[HSE06 hybrid DFT] hexagonal-diamond Ge (space group P63/mmc), Ni substituting for Ge, 1 in 48 (remark: doubtful): net μ_spin per cell = 0.250 Bohr magnetons, largest single-site spin moment (m_max) = 0.560 Bohr magnetons